Calculated properties

1. O vacancy near the interface of a-Al2O3 on ML WSe2, interface 2, depth 2.1 Å into a-Al2O3, 3 aluminum neighbors: HISS (remark: one site in one model; shallow levels aren't counted; a lower structure may be missing) stable defect charge at EF = EV of 1L-WSe2 2 e, lowest-energy charge state when the Fermi level is at the conduction band edge of the WSe2 monolayer 0.00 e